Calculations on NaCu2VTe4 (P-42m) with HSE yield a theoretical minimum direct band gap of 1.473 eV and a directionally averaged hole effective mass (harmonic mean) of 0.466 m_e.
With r²SCAN, we obtain for In<sub>3</sub>Al<sub>4</sub>AsBi<sub>6</sub> (R3m) (+1.6% uniaxial strain along [0001]) a volume of 33.7 Å³/atom.